First-principles data

monoclinic Ga₂O₃, point defect Na_Ga, Ga site, CN = 6 (O), d_avg = 2.00 Å, M = 1 μB (q = -1), 0 μB (q = -2); HISS (remark: such values missed their lab check); PL band width W(0 K) for electron capture by the -1 state: 0.59 eV
Ge, (V_Ge–V_Ge) defect complex, net magnetization 2 μB (q = -2), 1 μB (q = -3); DFT-HSE06 (remark: the spin is unsure; a lower electronic state was found; less sure for a partly filled level; such values missed their lab check); PL band width W(0 K) for electron capture by the -2 state: 0.05 eV; full width at half maximum of the emission band at 0 K for hole capture at charge -3: 0.05 eV